With the study of a defect (r²SCAN, against HSE06's band edges), we obtain for interstitial cobalt in Sn2Be2AsP3 (space group C2) a defect's formation energy in mid-gap, under the growth that favours it of 2.55 eV and an interstitial's formation energy in mid-gap, from its element of 1.97 eV.
With the study of a defect (r²SCAN+rVV10, against HSE06's band edges), we obtain for interstitial hydrogen in ordered InTe0.5S2.5 (space group P1) a defect's formation energy in mid-gap, under the growth that favours it of 0.44 eV.
With the study of a defect (r²SCAN, against HSE06's band edges), we obtain for interstitial oxygen in ordered Sn0.5Ge0.25Si0.25 (space group I-42d) a defect's formation energy in mid-gap, under the growth that favours it of 2.33 eV and an interstitial's formation energy in mid-gap, from its element of -2.20 eV.
With the study of a defect (r²SCAN+rVV10, against HSE06's band edges), we obtain for interstitial aluminum in Bi4As2Se3 (space group P-3m1) a defect's formation energy in mid-gap, under the growth that favours it of -0.02 eV and an interstitial's formation energy in mid-gap, from its element of -1.55 eV.
With the study of a defect (r²SCAN+rVV10, against HSE06's band edges), we obtain for germanium incorporated on the arsenic sublattice in PbAs2O6 (space group P-31m) a defect's formation energy in mid-gap, under the growth that favours it of -0.08 eV.
With the study of a defect (r²SCAN, against HSE06's band edges), we obtain for interstitial lithium in stannite SnHgCu2Se4 (space group I-42m) a defect's formation energy in mid-gap, under the growth that favours it of 0.43 eV and an interstitial's formation energy in mid-gap, from its element of -1.54 eV.
Calculations on cadmium incorporated on the antimony sublattice in Sb2Se2S (space group R-3m) with the study of a defect (r²SCAN+rVV10, against HSE06's band edges) yield a defect's formation energy in mid-gap, under the growth that favours it of -0.27 eV.
With the study of a defect (r²SCAN, against HSE06's band edges), we obtain for lithium incorporated on the aluminum sublattice in AlZn2O2N (space group Cmc21) a defect's formation energy in mid-gap, under the growth that favours it of 3.93 eV.
With the study of a defect (r²SCAN, against HSE06's band edges, with one trapped carrier's self-interaction removed), we obtain for tin incorporated on the vanadium sublattice in scheelite-type scandium vanadate (space group I41/a) a defect's formation energy in mid-gap, under the growth that favours it of 1.41 eV.
With the study of a defect (r²SCAN+rVV10, against HSE06's band edges), we obtain for interstitial sulfur in SrSbSe2F (space group P4/nmm) a defect's formation energy in mid-gap, under the growth that favours it of 0.34 eV and an interstitial's formation energy in mid-gap, from its element of 0.01 eV.
Calculations on selenium incorporated on the tantalum sublattice in W2Ta2O11 (space group R-3m) with the study of a defect (r²SCAN+rVV10, against HSE06's band edges) yield a defect's formation energy in mid-gap, under the growth that favours it of 2.27 eV and a defect's formation energy in mid-gap on its cheapest site, under the growth that favours it of 2.27 eV.
Calculations on interstitial Fe in TaNbO4 (space group C2/m) with the study of a defect (r²SCAN, against HSE06's band edges) yield a defect's formation energy in mid-gap, under the growth that favours it of 3.08 eV and an interstitial's formation energy in mid-gap, from its element of 3.08 eV.
Calculations on magnesium incorporated on the aluminum sublattice in ordered Ga0.75Al0.25N (space group Pm) with the study of a defect (r²SCAN, against HSE06's band edges, with one trapped carrier's self-interaction removed) yield a defect's formation energy in mid-gap, under the growth that favours it of 0.75 eV.
With the study of a defect (r²SCAN, against HSE06's band edges), we obtain for interstitial zinc in CdAg4Ge2S7 (space group Cc) a defect's formation energy in mid-gap, under the growth that favours it of 1.65 eV and an interstitial's formation energy in mid-gap, from its element of 0.17 eV.
With the study of a defect (r²SCAN, against HSE06's band edges), we obtain for interstitial oxygen in zincblende cadmium telluride a defect's formation energy in mid-gap, under the growth that favours it of 1.60 eV and an interstitial's formation energy in mid-gap, from its element of -0.09 eV.
Calculations on zirconium incorporated on the tantalum sublattice in β-tantalum oxynitride (space group P21/c) with the study of a defect (r²SCAN, against HSE06's band edges) yield a defect's formation energy in mid-gap, under the growth that favours it of 1.50 eV.
Calculations on antimony incorporated on the silicon sublattice in ZnCu2SiTe2Se2 (space group C2) with the study of a defect (r²SCAN, against HSE06's band edges) yield a defect's formation energy in mid-gap, under the growth that favours it of 0.98 eV.
With the study of a defect (r²SCAN+rVV10, against HSE06's band edges), we obtain for phosphorus incorporated on the sulfur sublattice in C6N4S2Cl2 (space group P21/c) a defect's formation energy in mid-gap, under the growth that favours it of 3.12 eV.
With the study of a defect (r²SCAN+rVV10, against HSE06's band edges), we obtain for interstitial chlorine in β-indium monoselenide (space group P63/mmc) a defect's formation energy in mid-gap, under the growth that favours it of 0.51 eV and an interstitial's formation energy in mid-gap, from its element of -1.32 eV.
Calculations on interstitial nickel in MgCa3O4 (space group Cmmm) with the study of a defect (r²SCAN, against HSE06's band edges) yield a defect's formation energy in mid-gap, under the growth that favours it of 3.13 eV and an interstitial's formation energy in mid-gap, from its element of 3.13 eV.
With the study of a defect (r²SCAN, against HSE06's band edges), we obtain for platinum incorporated on the bismuth sublattice in orthorhombic bismuth niobate a defect's formation energy in mid-gap, under the growth that favours it of 1.87 eV.
Calculations on Se on Br's site in SmBi2O4Br (space group P4/mmm) with the study of a defect (r²SCAN, against HSE06's band edges, with one trapped carrier's self-interaction removed) yield a defect's formation energy in mid-gap, under the growth that favours it of 0.44 eV.
With the study of a defect (r²SCAN+rVV10, against HSE06's band edges), we obtain for interstitial lithium in In4Cu3AgTe8 (space group P1) a defect's formation energy in mid-gap, under the growth that favours it of 0.83 eV and an interstitial's formation energy in mid-gap, from its element of -0.84 eV.
Calculations on antimony incorporated on the zirconium sublattice in Zr2ON2 (space group C2/m) with the study of a defect (r²SCAN, against HSE06's band edges) yield a defect's formation energy in mid-gap, under the growth that favours it of 2.06 eV.
Calculations on chlorine incorporated on the arsenic sublattice in Bi4As2S3 (space group P-3m1) with the study of a defect (r²SCAN+rVV10, against HSE06's band edges) yield a defect's formation energy in mid-gap, under the growth that favours it of -0.33 eV.
Calculations on nitrogen incorporated on the phosphorus sublattice in CdMgGe2P4 (space group I-4) with the study of a defect (r²SCAN, against HSE06's band edges) yield a defect's formation energy in mid-gap, under the growth that favours it of 1.87 eV and a defect's formation energy in mid-gap on its cheapest site, under the growth that favours it of 1.87 eV.
With the study of a defect (r²SCAN, against HSE06's band edges), we obtain for interstitial Be in Sr2Al2O5 (space group Ima2) a defect's formation energy in mid-gap, under the growth that favours it of 0.14 eV and an interstitial's formation energy in mid-gap, from its element of -0.63 eV.
With the study of a defect (r²SCAN, against HSE06's band edges), we obtain for interstitial magnesium in disilicon dinitride oxide (space group Cmc21) a defect's formation energy in mid-gap, under the growth that favours it of 2.63 eV and an interstitial's formation energy in mid-gap, from its element of 1.19 eV.
With the study of a defect (r²SCAN+rVV10, against HSE06's band edges), we obtain for interstitial fluorine in GaInCuAgTe4 (space group I-4) a defect's formation energy in mid-gap, under the growth that favours it of 0.79 eV and an interstitial's formation energy in mid-gap, from its element of -2.76 eV.
With the study of a defect (r²SCAN, against HSE06's band edges), we obtain for interstitial nickel in Cu3Ag3P2S8 (space group P1) a defect's formation energy in mid-gap, under the growth that favours it of 1.55 eV and an interstitial's formation energy in mid-gap, from its element of 0.96 eV.
With the study of a defect (r²SCAN, against HSE06's band edges), we obtain for interstitial iron in CdCu2SiSe4 (space group Pmn21) a defect's formation energy in mid-gap, under the growth that favours it of 2.22 eV and an interstitial's formation energy in mid-gap, from its element of 1.96 eV.
Calculations on interstitial Cl in Ga4SnSb2Te (space group I-42m) with the study of a defect (r²SCAN+rVV10, against HSE06's band edges) yield a defect's formation energy in mid-gap, under the growth that favours it of 1.95 eV and an interstitial's formation energy in mid-gap, from its element of 0.05 eV.